Calculated properties

crystal, case, functional, remark, result
Si(001) 2x1 (rest of the surface covered with H), "reaction C3H7* → H* + C3H6(g) (β-hydride elimination; the group's β H atom goes to the Si atom that bore the alkyl) at the two atoms of one dimer (Si-C3H7 and Si-H), A_cell = 2.36 nm²", HSE06-D3(BJ)//r²SCAN+rVV10, not checked against measurements, reaction barrier 3.31 eV; back-reaction barrier from the surface-bound products 1.85 eV
β-Si3N4(0001) with 6.0 NH2 and 6.0 NH per nm², "reaction N-H* + ZrCp(NMe2)3 → N-Zr(NMe2)3* + CpH (first ligand exchange), 1.50 nm² cell", HSE06-D3(BJ)//r²SCAN+rVV10, r2SCAN+rVV10 missed its lab check on barriers; a higher saddle may lie on the way, "activation energy from the adsorbed state 2.06 eV; barrier height measured from the separated reactants 1.19 eV; back-reaction barrier from the surface-bound products 1.03 eV; overall kinetic barrier (largest E_later − E_earlier over all pairs of states, counting desorption) 2.06 eV"
α-cristobalite SiO₂(101) with single silanols (one OH per surface Si) at 4.9 per nm², "reaction O-Mo(NtBu)2(NMe2)* → O-Mo(NtBu)(NMe2)(NH)* + Me2C=CH2 (alkene elimination; following O-H* + Mo(NtBu)2(NMe2)2 → O-Mo(NtBu)2(NMe2)* + HNMe2; the grafted Mo is bonded to one O of the surface), in-plane supercell area 1.63 nm²", HSE06-D3(BJ)//r²SCAN+rVV10, not checked against measurements; a lower path may exist, ΔE‡ (largest minimum-to-saddle-point energy rise) 2.46 eV
"otherwise clean 2×1 surface of fully strained Si₀.₅Ge₀.₅(001) on Si, in-plane strain −2.0%", "reaction BCl* → B* + Cl* (decomposition of an adsorbed fragment; the group's Cl moves to a surface Si atom that is two bonds from its site) bridging the two atoms of one dimer (Si and Si), in-plane supercell area 2.36 nm²", r²SCAN+rVV10, "this method missed its lab check on barriers; may be too high, as neighbouring dimers tilt alike at a saddle; one random arrangement of the alloy", ΔE‡ 1.07 eV; reverse barrier 0.62 eV
clean InP(110), "etch step *PH2 + *PH → *P + PH3(g) (PH3 forming from PH2 and a neighbouring PH; once the site has reacted with 3 HF), 1.47 nm² slab cell", RPBE//r²SCAN+rVV10, not checked against measurements; a higher saddle may lie on the way; the initial surface may have a lower form; the reference surface relaxed to a lower form; the saddle covers only a later part of the step, kinetic barrier 0.72 eV
"α-Al₂O₃ (0001), clean surface", "ligand transfer O* + BF3 → O-BF2* + F*, which hands F to a top Al atom (originally bonded to 3 O), 1.37 nm² slab cell", HSE06-D3(BJ)//r²SCAN+rVV10, not checked against measurements, activation energy from the adsorbed state 0.07 eV; E_TS − E_separated reactants -1.55 eV; overall activation barrier (maximum energy increase from any state to a subsequent one) 0.07 eV
"Ge(111), with one H on each top Ge atom", "etch step (*Ge)GeCl3 → *GeCl + GeCl2(g) (GeCl2 leaving; once the site has reacted with 2 HCl), 1.25 nm² cell", rev-vdW-DF2//r²SCAN+rVV10, r2SCAN+rVV10 missed its lab check on barriers, "E_act 0.66 eV; overall barrier height (greatest energy of any state above any preceding one, desorption steps included) 0.78 eV"
a-Si₂N₂O, "reaction Si-N + HCl → Si-Cl + H-N of one molecule with one Si-N bond, reaction at the bond whose TS lies lowest of those examined", rev-vdW-DF2 on r²SCAN+rVV10 geometries, "barely checked against measurements; a learned potential made the glass; probably about 0.2 eV too low, to judge by coupled cluster on molecules; the molecule may have easier ways to react; the attacked bond doesn't fully break", barrier to reaction from the molecule's energetically most favourable state beside the bond 0.10 eV